First-principles data

α-quartz SiO2(10-10) with 7.6 vicinal silanols per nm², etch step (*O)3Si(OH) + H2O(g) + H2O(g) → (*O)2Si(OH)2 + *OH + H2O(g) (H2O breaking the Si-O back bond, with a second H2O as the proton's relay), 1.31 nm² cell by RPBE//r²SCAN+rVV10 (remark: not checked against measurements) -> energy change on co-adsorbing the two unreacted molecules (negative means bound) -0.48 eV, reaction energy from separated reactants to separated products 2.58 eV, ΔEr for the most favorable site identified (isolated reactants → isolated products) 0.32 eV, ΔE_rxn from isolated reactants to adsorbed products (before desorption) 2.19 eV
NH2/NH-terminated β-Si3N4(0001) (6.0 NH2/nm², 6.0 NH/nm²), etch step (*N)2(*NH)Si(SH) + HF(g) + H2O(g) → (*N)2(*NH)SiF + H2O(g) + H2S(g) (HF replacing SH, with H2O as the proton's relay), 1.50 nm² cell by HSE06-D3(BJ)//r²SCAN+rVV10 with a ωB97M-V cluster correction (remark: not checked against measurements) -> energy change on co-adsorbing the two unreacted molecules (negative means bound) -1.33 eV
H-terminated Ge(111) (one H per surface Ge atom), etch step (*Ge)GeH(OH)2 + HF(g) + H2O(g) → *GeH + GeHF(OH)2(g) + H2O(g) (HF breaking the last Ge-Ge back bond, with H2O as the proton's relay), 1.25 nm² cell by r²SCAN+rVV10 (remark: not checked against measurements) -> energy change on co-adsorbing the two unreacted molecules (negative means bound) -1.21 eV, reaction energy from separated reactants to separated products -0.09 eV, ΔE_rxn from isolated reactants to adsorbed products (before desorption) -0.64 eV, combined desorption energy of the two volatile products 0.55 eV